r2SCAN+rVV10 run on SmSb3Se6 (P21/m) finished: density = 6.13 g/cm³, formation energy with respect to competing phases = 46 meV/atom
DFT (r2SCAN) run on YTeF (Cmcm) finished: density = 5.24 g/cm³, formation energy with respect to competing phases = 33 meV/atom, cohesive energy = 5.33 eV atom⁻¹
DFT (r2SCAN) run on CaCu₂Zn₉ (I4₁/amd, No. 141) finished: density = 6.96 g/cm³, formation energy with respect to competing phases = -18 meV/atom, cohesive energy = 2.14 eV atom⁻¹, DOS at the Fermi level = 0.31 per eV per atom
r2SCAN+rVV10 run on Hg8Cd3AuTe8S4 (Cm) finished: density = 7.40 g/cm³, formation energy with respect to competing phases = 83 meV/atom, cohesive energy = 2.15 eV atom⁻¹, DOS at the Fermi level = 0.25 per eV per atom
DFT (r2SCAN) run on CaCu3Ru4O12 (Im-3) finished: density = 6.75 g/cm³, formation energy with respect to competing phases = 5 meV/atom, cohesive energy = 4.93 eV atom⁻¹, DOS at the Fermi level = 0.31 per eV per atom
DFT (PBEsol) run on BNi₆Zn₂ (Fm-3m, No. 225) finished: density = 8.61 g/cm³, formation energy with respect to competing phases = 31 meV/atom, DOS at the Fermi level = 0.95 per eV per atom
DFT (r2SCAN) run on hexagonal FeSn finished: density = 7.89 g/cm³, formation energy with respect to competing phases = 69 meV/atom, cohesive energy = 3.89 eV atom⁻¹, DOS at the Fermi level = 0.45 per eV per atom
r2SCAN+U run on columbite-type O₆V₂Zn finished: density = 4.84 g/cm³, formation energy with respect to competing phases = 9 meV/atom; vs lab value: O6V2Zn (C2): density 4350 kg/m³, or 4.35 g/cm³